Calculated properties

When Cd5MgS5Se (No. 157) is calculated with PET-OMat-S (machine-learned potential), the Hill shear modulus is 17.26 GPa, the Young's modulus (Voigt–Reuss–Hill average) is 46.62 GPa, the c11 is 75.93 GPa, the c12 is 43.11 GPa, the c13 is 36.18 GPa and the c33 is 83.99 GPa.

When YSc2GaN4 (No. 8) is calculated with PET-OMat-S+D3(BJ) (machine-learned potential), the Hill shear modulus is 101.0 GPa and the Young's modulus (Voigt–Reuss–Hill average) is 254.3 GPa.